Computed values

crystal  space group  functional  adsorption energy of O less that of CO by RPBE [eV]
orthorhombic iridium indium telluride (Ir3In6Te)  Fmm2  RPBE  2.61